Calculated properties

At the GGA-PBEsol level, GaB2As3 (space group Imm2, no. 44) (remark: doubtful) shows an electron effective mass of 0.31 m_e.

At the r2SCAN+rVV10 level, InBNP (space group C2/m, no. 12) shows an electron effective mass of 0.49 m_e.

According to vdW-DF-C09, AuAlO2 (space group Pna2_1, no. 33) has an electron effective mass of 0.97 m_e.

According to HSE, Na4HClBr2 (space group P2/m, no. 10) has an electron effective mass of 0.57 m_e.

At the GGA-PBEsol level, CsRb3P2Br10 (space group Pmm2, no. 25) (remark: doubtful) shows an electron effective mass of 0.63 m_e.

At the GGA-PBEsol level, MgZn6Se5Te2 (space group R3m, no. 160) (remark: doubtful: the gap is so narrow that the bands may be inverted) shows an electron effective mass of 0.08 m_e.

At the GGA-PBEsol level, Pb3SnTi2O9 (space group P4/mmm, no. 123) (at 1.5 GPa) shows an electron effective mass of 0.68 m_e.

According to r2SCAN+D3(BJ), Kr (space group P63/mmc) (at 1 GPa) has an electron effective mass of 0.42 m_e. In experiments on Kr (solid, Fm-3m) at ambient pressure, the electron mass is 0.5 m_e (from Wannier series of methyl iodide impurity, impurity absorption spectra).